Calculated properties

According to r2SCAN, from the optical spectrum, MgRhSi (Pnma, orthorhombic) has a free-carrier plasma frequency ω_p of 4.41 eV. At the DFT (r2SCAN) level, MgRh₂Ge (Fm-3m, cubic) shows an electrical resistivity due to phonon scattering at 300 K in the direction of highest conductivity, calculated with r²SCAN of 9.64 μΩ·cm.